Computed values

α-In2Se3-type Ga2Te3 monolayer, in a form with sixfold metals and the middle anion centred (AbCaB), on the polar form's lattice by r2SCAN (remark: not checked against measurements; the gap closes away from the polar form, so it's sensitive to the k-mesh; the polar form is unstable) => relative energy with respect to the polar structure 490.09 meV per 5-atom cell
a 6-atom Nb cluster on a free monolayer of MoS2, with one top S in 16 missing, lowest form found, unreacted with the surface by r2SCAN+rVV10 (remark: this method missed its lab check; each separated part has a vacancy of its own; rests on an intact structure that is metastable against reacting with the surface) => binding energy per atom relative to isolated adatoms (positive = bound) -0.53 eV, single-atom removal energy, referenced to an isolated adatom on the surface 0.15 eV, binding energy relative to separate adsorbed clusters of 4 and 2 atoms (positive if bound) 0.41 eV, binding energy relative to separate adsorbed clusters of 3 and 3 atoms (positive if bound) 1.45 eV
pseudomorphic Al0.25Ga0.75N on GaN(0001), Ga atom (bonded to 3 N at 1.88 Å and 1 H at 1.93 Å; bonded to the added H; 1.7 Å into the GaN from the interface at the Ga face (0001) of GaN) at interstitial H (charge +1; 0.2 Å into the Al0.25Ga0.75N from the interface at the Ga face (0001) of GaN) in a stack by PBEsol ΔSCF on HSE06 geometries (remark: atoms' shifts narrowly missed their lab check; one small model of the interface; the alloy is an ordered stand-in) => Ga 2p BE shift vs. the same atom without the defect 1.06 eV, Ga 2p core-level shift in the initial-state approximation, with respect to the same atom in the absence of the defect 1.21 eV, final-state (screening) contribution to the Ga 2p binding energy shift relative to the same atom in the defect-free structure -0.15 eV
silicon (001) (clean, 2x1 reconstruction), gain peak (mostly the Si-H stretch of SiH bonded to Ge and two Si) in the infrared difference spectrum (after less before, reacting groups only, field normal to the surface, 20 cm-1 line width) of the step SiH3Cl(g) → SiH2Cl* + H* (at the two atoms of one dimer (bare Si and bare Ge)), 2.4 nm² cell by r2SCAN+rVV10 (remark: the product may have lower forms) => harmonic vibrational wavenumber ν̃ 2163 cm⁻¹
hydroxylated m-ZrO2(001) with 7.5 bridging OH/nm², band of the O-H stretch of hydrogen-bonded OH bonded to two Zr (the lower in wavenumber of 2 such; one mode per cell) at the reacting site after the step O-H* + MoO2Cl2 → O-MoO2Cl* + HCl, 1.1 nm² cell by rev-vdW-DF2 (remark: the product may have lower forms) => mean bond length ⟨r⟩ of the stretching bonds 1.009 Å
zinc-blende aluminum arsenide [No. 216], point defect Re_{Al} by HSE06 => distance between Re and its nearest neighbor As in the -1 charge state 2.41 Å, Re displacement from the ideal lattice site, charge state -1 0.10 Å
O vacancy near the interface of SiO2 on 4H-SiC, polar (0001)/(000-1) faces, 3.1 Å into the amorphous SiO2 from interface 1, the Si face, (0001), of 4H-SiC against SiO2, total charge 0, reaction: Si-Si + NH3 → Si-NH2 + H-Si by HSE06 + transition-state theory with a kT/h prefactor (remark: one path at one site in one model; the bonds that change differ from those named; an end point may not be fully relaxed; the reactants have a lower arrangement; not checked against measurements) => log10 of the zero-point-energy-corrected forward reaction frequency in Hz (s⁻¹) at 125 °C -0.4, log10 of the zero-point-energy-corrected forward reaction frequency in Hz (s⁻¹) at 400 °C 5.3
a free-standing (101) film of 6 cation layers cut from tetragonal (P42/nmc) ZrO2, indexed on a 3.6 × 3.6 × 5.2 Å cell, 1×2 cell, bare, doped with 2 Al for Zr and 1 O vacancy per 91 Å² cell, dopants in the outermost cation layer by r2SCAN+rVV10 (remark: not checked against measurements) => mean bond-vector displacement upon doping in cation plane 1 from the face nearest the dopants 0.51 Å, mean bond-vector displacement upon doping in cation plane 2 from the face nearest the dopants 0.17 Å, mean bond-vector displacement upon doping in cation plane 3 from the face nearest the dopants 0.06 Å, mean bond-vector displacement upon doping in cation plane 4 from the face nearest the dopants 0.02 Å, mean bond-vector displacement upon doping in cation plane 5 from the face nearest the dopants 0.01 Å, mean bond-vector displacement upon doping in cation plane 6 from the face nearest the dopants 0.01 Å
hydroxyl-terminated wurtzite ZnO(0001) with bridging OH at a surface density of 5.6 nm⁻², surface Zn atom (bonded to 4 O; 1.3 Å below the adsorbate-free surface's top heavy atom; one of 2 alike) beside the adsorbed product of the step O-ZnEt* + N2O → O-Zn(OEt)* + N2 (earlier: ZnEt2 binds at O-H and loses Et as C2H6), coverage 0.92 per nm² by PBEsol ΔSCF on r2SCAN+rVV10 geometries (remark: its lab check passed, but had no case like this; the slab has an unscreened polarization field; the slab's own field lowers the top's lines by roughly 0.2 eV against the substrate's; the product may have lower forms) => ΔEB(Zn 2p3/2) relative to the substrate line 0.29 eV
transition state for the gas-phase ligand-exchange reaction Al(CH3)2Cl + BBr3 → Al(CH3)BrCl + BBr2CH3, singlet path by ωB97X-D3(BJ) => B···C separation in the nascent bond 2.47 Å, Mayer bond index for the forming B-C bond 0.24
reaction Ru(PhEt)(chd)* → Ru(chd)* + PhEt* on Ru(10-15) precovered with 11.8 H per nm², 1.69 nm² cell, PhEt: ethylbenzene, chd: 1,3-cyclohexadiene by harmonic transition-state theory on r2SCAN+rVV10//rev-vdW-DF2 (remark: the same calculation in rev-vdW-DF2 missed its lab check on clean surfaces' barriers; the barrier may be too high, as the path starts above the reactants' lowest state; any barrier to entering the layer is left out; may be too fast, as any rise to the separated fragments isn't counted) => log10 of the reactive sticking probability at 300 °C, assuming no blocking by the layer 0.0
Ga2O3 in the amorphous phase, O atom (bonded to 3 Ga; 3.24 Å from the defect) at an O vacancy (charge 0; the missing O was bonded to 3 Ga; nearest metals Ga at 1.4 Å, Ga at 1.5 Å, Ga at 2.8 Å, Ga at 3.2 Å and Ga at 3.3 Å) by LAK on r2SCAN geometries (remark: such values missed their lab check; a learned potential made the glass) => ¹⁷O quadrupolar coupling constant C_Q 6.36 MHz